| Crystal | Space group | System | Functional | Remark | Result |
|---|---|---|---|---|---|
| hexagonal La2O3 | P-3m1 | F on O's site next to Zr on La's site, charge -1, spin 1/2, on the O site with 6 La at a mean 2.73 Å, about C1 symmetry, nucleus: O with 4 La at 2.31 to 2.38 Å, 2.38 Å from the atom with the most spin | PBEsol on HSE06 geometries | the cell is far too small for this state | isotropic hyperfine interaction with the oxygen-17 nucleus -0.18 MHz; electron–nuclear dipolar coupling constant T for ¹⁷O (A∥ = A_iso + 2T) -2.75 MHz; nuclear quadrupole coupling constant of ¹⁷O 0.80 MHz; Voronoi spin population of the atom 0.059 electrons |
| RhAl | Pm-3m | dissolved Y, rich limits set by the pure elements or spontaneous vacancies, ignoring other compounds | r2SCAN | this method missed its lab check; may not be converged with the cell's size; this route is in doubt | equilibrium activation energy Q for diffusion via Rh vacancies in the Rh-rich limit, measured from its lowest-energy site 9.58 eV; activation energy for Rh-vacancy-mediated diffusion at equilibrium under Al-rich conditions, referenced to the most stable site 4.23 eV |
| C | Fd-3m | substitutional boron dopant neighboring a substitutional boron dopant, charge -1, spin 1/2, about D3d symmetry, nucleus: C with 4 C at 1.54 Å, 4.95 Å from the atom with the most spin, mean of 6 alike | HSE06 | - | isotropic ¹³C hyperfine coupling constant 1.75 MHz; axial component b of the carbon-13 hyperfine tensor (A∥ = a + 2b) 0.53 MHz; Voronoi spin population of the atom 0.003 electrons; atomic p spin population ρp (PAW sphere) 0.002 electrons |
| HfSiO₄ | I4₁/amd | silicon antisite on the hafnium site, total magnetic moment 1 μB for q = -1 and 0 μB for q = -2 | HISS | such values missed their lab check | vertical emission energy for radiative capture of an electron by the defect in charge state -1 0.32 eV; E_abs for electron photoemission to the conduction band from q = -2 (vertical) 3.67 eV; vertical emission energy for radiative hole capture at charge state -2 4.54 eV; vertical valence-band-to-defect transition energy, initial charge -1 7.89 eV |
| bare TiSi₂ (001) substrate (C54 phase) | - | surface Ti atom (bonded to H and 8 Si, and to C of the adsorbate; level with the adsorbate-free surface's top heavy atom; one of 2 alike) beside intact adsorbed Ta(NMe2)5, 0.64 nm⁻² coverage | r²SCAN+rVV10 | the thin slab distorts; the surface is metastable, as it has a lower form; at best metastable, as a reacted form is lower | Ti-H bond distance 2.20 angstrom; minimum bond distance r_min(Ti–Si) 2.54 angstrom; longest Ti–Si bond length 2.90 angstrom; titanium–carbon bond distance to the adsorbate 2.72 angstrom |
| unfunctionalized MgO(100) | - | ordered monolayer of the sulfonic acid C4H10O3S (R-SO3H → RSO3* + H*, R = butyl, H* on a surface anion), grafting density 3.79 molecules/nm², 1 per simulation cell | BEEF-vdW on rev-vdW-DF2 geometries | not checked against measurements | energy of reaction per attached molecule starting from the unfunctionalised substrate and the gas (negative if downhill) -1.59 eV |
| quartz (SiO₂) | P3₂21 | magnesium on the silicon site neighboring a lithium interstitial, charge +1, spin 1, about C2 symmetry, nucleus: Mg with 4 O at 1.87 to 1.96 Å and 1 Li at 2.58 Å, part of the defect, 1.96 Å from the atom with the most spin | HSE06 | the ground state is unsure | e²qQ/h for ²⁵Mg 7.23 MHz; EFG asymmetry parameter η 0.48; Voronoi spin population of the atom -0.003 electrons; l = 0 projected spin population in the atom's PAW sphere -0.003 electrons; atomic p spin population ρp (PAW sphere) -0.003 electrons |
| In-Ga-Zn oxide (amorphous, 1:3:6 metal atomic ratio) | - | Zn atom (bonded to 4 O; 3.71 Å from the defect) at an O vacancy (charge +2; the missing O was bonded to 1 Ga and 3 Zn; nearest metals Zn at 2.3 Å, Zn at 2.5 Å, Zn at 2.6 Å, Ga at 2.8 Å and Zn at 3.2 Å) | LAK on r²SCAN geometries | such values missed their lab check; a learned potential made the glass; includes a lasting rearrangement of the glass | ⁶⁷Zn quadrupole coupling C_Q (eQV_zz/h) -17.5 MHz |